Compound & Space group & Method & per-atom electron population of the occupied Ba(5p) states & Centre of gravity of the occupied Ba 5p states with respect to the Fermi energy [eV] & per-atom electron population of the occupied Pd(4d) states & Centre of gravity of the occupied Pd 4d states with respect to the Fermi energy [eV] \\
\hline
Ba$_{7}$Pd$_{5}$ intermetallic & C2/m & r2SCAN & 6.0 & -14.08 & 9.7 & -2.69 \\